Simulation summary

Q: What does ωB97M-V//r²SCAN+rVV10 give for the ligand transfer F* + SiCl(CH3)3 → Cl* + SiF(CH3)3, which hands Cl to a top Al atom (originally bonded to 5 F) on 5-coordinate surface site on α-AlF₃(011̄2) (1.92 nm² cell) (remark: r2SCAN+rVV10 missed its lab check on barriers; a more strongly bound state lies off this path; the ligand ends on another atom)?
A: The overall barrier (largest rise from any state to a later one, desorption included) is 1.14 eV.

Q: What does rev-vdW-DF2//r²SCAN+rVV10 give for the etch step *TaOCl + *Cl → TaOCl2(g) (the Ta is an adatom, and takes Cl from the terrace) on Ta(110) whose terrace holds 3.3 Cl atoms per nm² (1.23 nm² cell) (remark: not checked against measurements; a higher saddle may lie on the way; the open-shell product is less sure)?
A: The overall barrier (largest rise from any state to a later one, desorption included) is 5.12 eV.

Task: estimate the HSE06-D3(BJ)//r²SCAN+rVV10 result for the etch step (*O)SnF3 + H2O(g) → *OH + SnF3(OH)(g) (H2O breaking the last Sn-O back bond; once the site has reacted with 2 HF; Sn in place of the reacting Si atom; the site also has a dative bond to *OH) on OH-terminated SiO₂(101) (α-cristobalite, single silanols, 4.9 OH nm⁻²) (1.63 nm² cell) (remark: r2SCAN+rVV10 missed its lab check on barriers; a better way to the gas may need less; a higher saddle may lie on the way; other bonds change too; the saddle may be that of another motion).
Answer: overall barrier (largest rise from any state to a later one, desorption included) 2.27 eV

Q: What does RPBE//r²SCAN+rVV10 give for the etch step *RuCl3 + *Cl → RuCl4(g) (the Ru is an adatom, and takes Cl from the terrace) on Ru(10-10) with 6.5 Cl per nm² on its terrace (0.92 nm² cell) (remark: not checked against measurements; a structure isn't fully relaxed; its electronic state is in doubt; r2SCAN+rVV10's magnetism here may be an artefact; the open-shell product is less sure)?
A: The overall barrier (largest rise from any state to a later one, desorption included) is 2.60 eV.

Q: What does ωB97M-V//r²SCAN+rVV10 give for the reaction O-H* + O-Sn(NMe2)3* → (O)2Sn(NMe2)2* + HNMe2 (later ligand exchange; following O-H* + Sn(NMe2)4 → O-Sn(NMe2)3* + HNMe2; the grafted Sn is bonded to one O and one OH of the surface) on hydroxylated β-Ga₂O₃(010) surface (5.8 terminal OH nm⁻², 5.8 bridging OH nm⁻²) (1.37 nm² cell) (remark: r2SCAN+rVV10 missed its lab check on barriers; a higher saddle may lie on the way; the path ends above the lowest product, and the step's own rise may be far lower)?
A: The overall barrier (largest rise from any state to a later one, desorption included) is 1.71 eV.

Task: estimate the rev-vdW-DF2//r²SCAN+rVV10 result for the reaction O-H* + (O)2HfCl2* → (O)3HfCl* + HCl (later ligand exchange; following O-H* + HfCl4 → O-HfCl3* + HCl and then O-H* + O-HfCl3* → (O)2HfCl2* + HCl; the grafted Hf is bonded to two O and one OH of the surface) on hydroxylated α-Al₂O₃(0001) surface (15.3 bridging OH nm⁻²) (1.37 nm² cell) (remark: r2SCAN+rVV10 missed its lab check on barriers; a lower path may exist; may be largely strain; the path ends above the lowest product, and the step's own rise may be far lower; the saddle may be that of another motion).
Answer: overall barrier (largest rise from any state to a later one, desorption included) 2.21 eV

Task: estimate the r²SCAN+rVV10 on rescaled rev-vdW-DF2 geometries result for inward diffusion of H at the ferromagnetic Co(0001) surface (the most weakly bound atom of an adsorbed layer of 14.7 H atoms/nm² (7 per cell), with the others left on the surface, from its most stable site on the surface to that up to 2.15 Å deep) (remark: not checked against measurements; the saddle leads to a state with another adatom moved).
Answer: overall barrier (without zero-point energy) 0.88 eV

Task: estimate the rev-vdW-DF2 result for outward diffusion of C at the Mo(100) surface (1.3 C atoms/nm², from its most stable site 2.15 to 4.3 Å deep to that up to 2.15 Å deep) (remark: this method missed its lab check).
Answer: overall barrier (without zero-point energy) 1.44 eV, zero-point correction to the barrier -0.04 eV and rate prefactor (300 °C) 8.8e+12 s⁻¹